formula & space group & case & theory & interatomic distance from Si to each of its 2 nearest O among the neighbours of Si and of its original site [Å] & spring constant for stretching between silicon and each of the 2 closest oxygen atoms adjacent to it or to its initial position [eV/Å²] & Si–O distance for the 3rd nearest O atom among the neighbors of Si and of its initial site [Å] & Si–O stretching force constant for the 3rd nearest O among the neighbors of Si and of its initial site [eV/Å²] & 4th shortest Si···O contact distance among O atoms adjacent to Si or to its initial position [Å] & Si–O stretching force constant for the 4th nearest O among the neighbors of Si and of its initial site [eV/Å²] \\
\hline
bixbyite indium oxide & Ia$\bar{3}$, no. 206 & Si-for-O substitution, charge state +4, Si relaxed off-center, resembling an interstitial–vacancy pair & PBEsol & 1.63 & 24.6 & 1.66 & 21.6 & 1.67 & 20.1 \\